Computed values

CH4N2S (P2_1/c, #14), pressure: 4 GPa; DFT-LDA; calculated band gap 3.89 eV
Co3Ga (Cmcm, #63), in the Co3Si lattice; PET-OMat-S (machine-learned potential); shear modulus (Hill average) 78.67 GPa; Young's modulus (Hill average) 210.7 GPa; Poisson's ratio (Hill average) 0.339; longitudinal speed of sound in a polycrystal 5.820 km/s; transverse speed of sound in a polycrystal 2.870 km/s; elastic Debye temperature 435.1 K
ScCo3B2 (P6/mmm, #191); GGA-PBEsol; density of states within about 0.2 eV of the Fermi level 0.511 states/eV per atom
YbFe2Ge2 (I4/mmm, #139), (001)-layered antiferromagnetic order; HSE06 hybrid DFT; net magnetic moment 0.00 μB/atom
Cs2BaCd2Se4 (C2/m, #12); GGA-PBEsol; calculated band gap 1.42 eV
VAu3 (Pm-3m, #221), ↑↑↓↓ spin order; r2SCAN meta-GGA; density of states within about 0.4 eV of the Fermi level 0.737 states/eV per atom; largest spin moment on one atom 2.587 μB; energy relative to the parallel start 104.8 meV per V atom
HfTiO4 (P-42_1m, #113), (001) plane strained biaxially by +1%; GGA-PBEsol; lattice constant a 4.751 Å; lattice constant c 6.113 Å; density 6.990 g/cm³; mean distance to the nearest neighbour 1.970 Å; shortest distance from Ti to its first shell of neighbours 1.936 Å; longest distance from Ti to its first shell of neighbours 2.030 Å; vs experiment: unstrained HfTiO4 (Pbcn): density 7.21 g/cm³
CTe2 (P4_2/mnm, #136); DFT-LDA; volume 32.4 Å³/atom
Li2CdSiS2Se2 (Pc, #7); r2SCAN meta-GGA; volume 22.1 Å³/atom
Ta5W3 (R32, #155), [0001] axis strained uniaxially by +1%; r2SCAN meta-GGA; lattice constant a 7.343 Å; lattice constant c 9.055 Å; density 17.16 g/cm³; mean distance to the nearest neighbour 2.673 Å; shortest distance from W to its first shell of neighbours 2.602 Å; longest distance from W to its first shell of neighbours 3.253 Å
Sn3P4 (P-43m), at 2 GPa; DFT-LDA; calculated band gap 0.69 eV
CsPuCO5 (P63/mmc); GGA-PBEsol; calculated band gap 0.70 eV